BaTb2Te4 (Pnma); r²SCAN+rVV10; C44: 27.9 GPa; C55: 17.6 GPa; C66: 23.0 GPa
C₃HAg₂N₃O₃ (C2/c); r²SCAN+rVV10; C44: 13.6 GPa; C55: 44.6 GPa; C66: 33.1 GPa; C15: 65.1 GPa; C25: 28.7 GPa; C35: 16.7 GPa
ScMgB (P-3m1); r2SCAN; C11: 213 GPa; C12: 30.6 GPa; C13: 22.0 GPa; C33: 134 GPa; C44: 36.0 GPa; C14: -18.6 GPa
Mg5Ni3O8 (R-3m); r²SCAN+U; C11: 355 GPa; C12: 101 GPa; C13: 96.2 GPa; C33: 352 GPa; C44: 122 GPa; C14: 6.4 GPa
SrAu₂GeS₄ (I222); r²SCAN+rVV10; C44: 4.4 GPa; C55: 13.9 GPa; C66: 9.0 GPa
Ba₅AgZn₄ (P4/mmm); r2SCAN; C11: 40.8 GPa; C12: 14.3 GPa; C13: 14.2 GPa; C33: 40.2 GPa; C44: 15.6 GPa; C66: 16.7 GPa
C₁₀H₁₃O₁₁Pr (P1̄); r²SCAN+rVV10; C45: 6.2 GPa; C46: -0.3 GPa; C56: 0.1 GPa
MnNi₁₅Al₄ (P4/mmm); r2SCAN; C11: 273 GPa; C12: 160 GPa; C13: 162 GPa; C33: 270 GPa; C44: 151 GPa; C66: 149 GPa
Tl₂Zr(BO₃)₂ (R3̄m); r²SCAN+rVV10; C11: 221 GPa; C12: 77.8 GPa; C13: 39.8 GPa; C33: 47.7 GPa; C44: 9.8 GPa; C14: -2.9 GPa
LaTeS (P4/nmm); r²SCAN+rVV10; C11: 105 GPa; C12: 60.2 GPa; C13: 36.9 GPa; C33: 135 GPa; C44: 33.0 GPa; C66: 32.4 GPa
Ca₁₀(PO₄)₆Te (P3̄); r2SCAN; C11: 131 GPa; C12: 51.8 GPa; C13: 63.3 GPa; C33: 180 GPa; C44: 44.3 GPa; C14: -0.3 GPa
Sr4CaMg5 (P4/mmm); r2SCAN; C11: 29.4 GPa; C12: 17.4 GPa; C13: 17.5 GPa; C33: 30.1 GPa; C44: 21.7 GPa; C66: 21.9 GPa
Sr₂Pd₄Al₅ (Pnma); r2SCAN; C44: 30.0 GPa; C55: 35.7 GPa; C66: 44.5 GPa
AgCd₂InSe₄ (I4̄2m); r²SCAN+rVV10; C11: 64.4 GPa; C12: 49.3 GPa; C13: 48.9 GPa; C33: 62.9 GPa; C44: 19.6 GPa; C66: 20.4 GPa
CeCoGe3 (I4mm); r2SCAN; C11: 186 GPa; C12: 60.6 GPa; C13: 61.9 GPa; C33: 181 GPa; C44: 46.1 GPa; C66: 65.9 GPa
SbNS (P2₁/c); r²SCAN+rVV10; C44: 8.8 GPa; C55: 8.8 GPa; C66: 8.6 GPa; C15: -3.9 GPa; C25: -6.5 GPa; C35: -6.2 GPa